compound  symmetry  theory  unscreened Drude plasma energy [eV]  unscreened plasma energy (minimum over polarisation directions) [eV]  lowest plasmon energy [eV]  solar-weighted absorptance of an optically thick sample [%]  T_lum (film thickness 10 nm) [%]  hyperbolic spectral bandwidth Δ(ħω) [eV]
monoclinic Sr3Au2Bi2  #12  r²SCAN+rVV10  3.24  1.59  10.56  57  35  0.40